## gaseous [GaH3]2, name: gallium trihydride dimer
PBE0-D3(BJ)//ωB97X-D3(BJ) results
first vertical ionization energy: 10.67 eV

## amorphous indium gallium oxide (1:5 In:Ga) with one O replaced by N, at the position of a host O atom formerly bound to Ga (1.85 Å), Ga (1.90 Å) and Ga (1.91 Å)
DD-PBE0 results
remark: a learned potential made the glass; not checked against measurements, and a related check on crystals missed; a single hole may be bound too weakly; one site in one model
(+1/0) defect level below the bottom of the conduction band: 1.89 eV
(0/−1) defect level below the bottom of the conduction band: 2.40 eV
(+1/0) defect level above the top of the valence band: 2.56 eV
(0/−1) defect level above the top of the valence band: 2.05 eV

## the gas-phase dissociative electron attachment e⁻ + B(SiH3)3 → B(SiH3)2 + SiH3⁻
PBE0-D3(BJ)//ωB97X-D3(BJ) results
remark: not checked against measurements
thermodynamic threshold (T = 0 K): 2.09 eV

## V_N near the Si3N4/GaN interface on the polar faces of GaN, 3.4 Å into the amorphous Si3N4 from interface 1, the Ga face, (0001), of GaN against Si3N4, total charge +2, reaction: H in the N vacancy → the vacancy + H on a nearby anion
r2SCAN results
remark: one path at one site in one model; the reactants have a lower arrangement; only H's modes are counted; not checked against measurements
ΔE_ZPE‡ (forward, H): -0.070 eV
forward-barrier shift from zero-point motion with deuterium: -0.050 eV
zero-point contribution to the barrier of the back reaction with hydrogen: -0.193 eV
ZPVE correction to the reverse reaction barrier with D: -0.136 eV
ZPE correction to ΔE_rxn with ordinary hydrogen (protium): 0.122 eV
zero-point energy correction to the reaction energy, with deuterium: 0.087 eV

## β-silicon nitride, antisite nitrogen on the silicon sublattice, charge -2, spin 1/2, about C1 symmetry, nucleus: N with 2 Si at 1.61 to 1.62 Å, 2.58 Å from the atom with the most spin
HSE06 results
principal component of A(¹⁴N) with the smallest absolute value: 4.78 MHz
intermediate-magnitude principal value of the ¹⁴N hyperfine tensor: 4.84 MHz
principal ¹⁴N hyperfine coupling constant of largest magnitude: 9.35 MHz
core-polarization correction to the ¹⁴N Fermi-contact hyperfine coupling: -1.18 MHz

## bilayer of a-Al2O3 on top of a-InGaZnO4, mean line of the regular Al atoms inside the amorphous Al2O3 in a stack
PBEsol on HSE06 geometries results
remark: one small model of the interface; the frozen core made Al's shifts 12% off in test molecules
1σ site-to-site variation in initial-state ΔBE(Al 2p): 0.38 eV

## NiAl (nickel monoaluminide) in #221, migration of the chlorine interstitial
r²SCAN+rVV10 on rescaled r²SCAN geometries results
remark: not checked against measurements; the small cell strains the interstitial, raising its energy; the small cell strains the saddle, raising its energy
Em (3D diffusion, without ZPE): 0.28 eV
energy barrier to diffusion in 3D with zero-point vibrational energy from r2SCAN: 0.26 eV

## P42/nmc tetragonal HfO2:(Nb,N), Nb on 6.25% of cation sites, N on 3.12% of anion sites, fully relaxed Hf30Nb2O62N2 supercell, one special quasi-random structure
HSE06 results
remark: not checked against measurements; the tetragonal cell is distorted, and is tetragonal only on average
min(apc, bpc, cpc): 5.067 Å
pseudocubic lattice parameter bpc, with apc ≤ bpc ≤ cpc: 5.089 Å
length of the longest pseudocubic cell edge: 5.231 Å

## O vacancy near the interface, SiO2 on Si3N4, site in the amorphous Si3N4 film, 0.4 Å off interface 2, CN = 2 (Si)
TASK results
remark: one site in one model; the glass itself may hold the carrier; the same calculation in HSE06 missed its lab check
+2/0 CTL referenced to the VBM of amorphous Si3N4: 0.00 eV

## 2×1-reconstructed Si(100) with both atoms of each dimer terminated by one H apiece, reaction Si-H* + RuO4 → Si-(RuO4·H)*, surface cell area 1.18 nm²
optB88-vdW//r²SCAN+rVV10 results
remark: not checked against measurements
annealed-surface reaction energy, separated reactants to adsorbed products: -2.85 eV

## interstitial H in amorphous In-Ga-Zn-O with an In:Ga:Zn atomic ratio of 2:3:1, q = -1, H–In = 1.79 and 2.06 Å, nearest O at 2.47 Å from H
r2SCAN results
remark: a learned potential made the glass; this method's wavenumbers just missed their lab check
highest harmonic wavenumber of H: 1684 cm-1
net charge on H by Bader partitioning: -0.46 e

## gas-phase dissociative electron attachment e⁻ + GaCl(NMe2) → Ga(NMe2) + Cl⁻
B2GP-PLYP-D3(BJ)//ωB97X-D3(BJ) results
remark: not checked against measurements
thermodynamic threshold (T = 0 K): -1.05 eV

## an isolated pair of neutral Se and Pd atoms, lowest electronic state found, head-on collision, by centre-of-mass energy
scalar-relativistic LDA results
remark: not checked against measurements
closest-approach distance at 1 eV: 1.709 Å
closest-approach distance at 3 eV: 1.652 Å
closest-approach distance at 10 eV: 1.522 Å
closest-approach distance at 30 eV: 1.342 Å
closest-approach distance at 100 eV: 1.108 Å
closest-approach distance at 300 eV: 0.885 Å

## splitting of surface-bound SiCl into adsorbed chlorine and silicon atoms on Mo(111)
rev-vdW-DF2 results
remark: this method missed its lab check; no saddle was found on the path
E_max(proposed path) − E(adsorbed reactant): 0.00 eV

## Rh–Tl pair (neutral atoms, isolated), unrestricted formalism, lowest electronic state obtained
scalar-relativistic Hartree-Fock results
remark: unlike r2SCAN's
number of spin-up minus spin-down electrons with the atoms 0.5 Å apart: 2
number of spin-up minus spin-down electrons with the atoms 1.1 Å apart: 4
number of spin-up minus spin-down electrons with the atoms 1.2 Å apart: 4
number of spin-up minus spin-down electrons with the atoms 1.3 Å apart: 2
number of spin-up minus spin-down electrons with the atoms 1.4 Å apart: 2
number of spin-up minus spin-down electrons with the atoms 1.6 Å apart: 2

## amorphous multicomponent oxide with In, Ga and Zn cations in a mole ratio of 3:1:2, O atom (neighbours In at 2.16 Å (which has 5 O), In at 2.16 Å (5 O), Ga at 2.17 Å (5 O), In at 2.24 Å (6 O)), melt-quench model no. 4, without defects
HSE06 ΔSCF on r²SCAN geometries results
remark: not checked against measurements; a learned potential made the glass
XPS chemical shift ΔEb of the O 1s level relative to its mean in the defect-free film: -0.50 eV